ZrBi (101) (P4/nmm), t_film = 13.4 Å by r2SCAN -> work function 3.42 eV
RuAl12 (001) (Im-3), t_film = 11.2 Å by PBEsol -> work function 4.08 eV